Simulation summary

| formula | space group | system | functional | remark | result | experiment |
|---|---|---|---|---|---|---|
| In2SbBi | P21/m | (010) surface, 7.2 Å film | PBE | - | vacuum work function 3.96 eV | - |
| Cs$_{2}$H$_{4}$AsPO$_{8}$ | Pm | - | PBEsol | - | heat of formation -1.68 eV atom⁻¹ | - |
| Ni$_{2}$GaSb (100) | Pmn2$_{1}$ | 3.7 Å film | PBEsol | - | surface energy σ 1.23 J/m² | - |
| Ge5S7Se3 | P3m1 | Te substituting for Se (site 2 of 3), 1 in 12 | LDA | doubtful: it includes the strain energy of another functional's geometry | substitution energy E$_{sub}$ 0.40 eV | - |
| 2H-germanium (10$\bar{1}$0) | - | 10.4 Å film, hydrogen-capped | HSE06 | - | theoretical smallest valence-to-conduction band gap at the same k-point 1.414 eV | - |
| zinc-blende aluminum antimonide (110) | - | 6.5 Å film | PBE+D3 | - | vacuum work function 4.77 eV | work function 4.86 eV (single crystal, (110) face, 300 K) |
| HfTiSi4 | Amm2 | (010) surface, 3.6 Å film | vdW-DF-C09 | doubtful: it includes the strain energy of another functional's geometry | surface energy σ 2.45 J/m² | - |
| Li$_{2}$ClF (110) | P4/mmm | 4.8 Å film | r²SCAN+D3(BJ) | doubtful: the cells may differ in a second way, such as a distortion that only some of them made, so their differences needn't come from the stated change | EA 0.86 eV | - |